First-principles data

crystal & space group & case & method & remark & result & measured \\
\hline
(10$\bar{1}$1)-oriented intermetallic Co$_2$Ni$_2$Cu surface & R$\bar{3}$m & 6.4 Å thick film & r²SCAN+rVV10 & - & density of states within about 0.2 eV of the Fermi level 0.770 states/eV per atom; spin polarisation near the Fermi level -60.64 %; largest spin moment on one atom 2.060 μB & - \\
rock-salt CdS & Fm-3m & (001) surface, 10.8 Å film & LDA & - & surface energy 0.5 J/m2 & - \\
GaAs (gallium arsenide) & - & (110) surface plane, 10.0 Å thick film & r2SCAN & - & ionization energy 5.2 eV & ionisation energy = 5.5 eV (zinc blende, single crystal, (110) face, cleaved in UHV) \\
RuCoSi$_2$ (ruthenium cobalt silicide) & P2$_1$ & - & PBE & - & density of states within about 0.2 eV of the Fermi level 0.365 states/eV per atom; spin polarisation near the Fermi level -17.53 %; largest spin moment on one atom 0.751 μB & - \\
C1 N1 Ta1 Ti1 & P4/mmm & Hf$_{\mathrm{Ti}}$, 1/8 substitution & PBEsol & doubtful: it includes the strain energy of another functional's geometry & substitution energy 0.2 eV & - \\
ordered HfTa$_{0.5}$Nb$_{0.5}$N$_2$ & P3m1 & neutral Va$_{\mathrm{Hf}}$ (site 2 of 2), 32-atom supercell, referenced to the pure elements & PET-OMat-S (machine-learned potential) & - & defect formation energy 2.4 eV & - \\
CoNiSi$_2$ (cobalt nickel silicide) & P2$_1$ & (001) surface plane, 4.5 Å thick film & PBE & - & work function 4.7 eV & - \\
In3GaAl2As6 & P3m1 & neutral H interstitial, 36-atom cell & PBE & - & calculated gap between filled and empty levels 0.000 eV & - \\